Crystal  Symmetry  Theory  Calculated bandgap energy [eV]  observed
yttrium titanium tantalate  P21/c  DFT-HSE06  4.9  -
CaTaO3(OH)  Pc  DFT-HSE06  4.6  -
bismuth arsenate  I41/amd  DFT-HSE06  4.9  -
Li3BaHg2  P6/mmm  DFT-PBEsol  0.0  -
YbAg  Pm-3m  DFT-r2SCAN  0.0  -
PbZn11P4I12  Pm  DFT-HSE06  2.6  -
Cs8Ta7SbF48  R3  DFT-r2SCAN  6.8  -
lithium hexahydridoplatinate(IV)  Fm-3m  G0W0 with spin-orbit coupling  4.9  -
antimony trisulfide  P21/m  DFT-HSE06  1.8  Sb2S3 (Pnma): band gap = 1.78 eV (direct)
NaCaHF2  R-3m  DFT-HSE06  5.5  -
Na2SrSbH  P42/mmc  DFT-HSE06  0.8  -
Cu5AuS4  P-4  DFT-r2SCAN  0.0  -
Na2ZnSnO4  P2/m  DD-r2SCANH with spin-orbit coupling  4.9  -
CuAl5Se8  F-43m  DD-r2SCANH with spin-orbit coupling  1.9  -
Zn2PF  P21  DD-r2SCANH with spin-orbit coupling  2.7  -
cesium metatitanate  Cmcm  DFT-HSE06  5.1  -